formula & symmetry & method & result \\
\hline
La₂Ir₅Ge₃ & Ibam & r²SCAN & electric field gradient (EFG) Vzz at lanthanum nuclei 7.79 ×10²¹ V/m²; asymmetry parameter η of the La EFG tensor 0.39; La NQCC (absolute value) 38.8 MHz; highest pure quadrupole resonance frequency of lanthanum 8.19 MHz \\
Rb₃CeHo₃Se₈ & R-3m & r²SCAN+rVV10 & NN Ho–Se separation 2.85 Å; NN Ce–Se separation 2.86 Å; NN Rb–Se separation 3.42 Å \\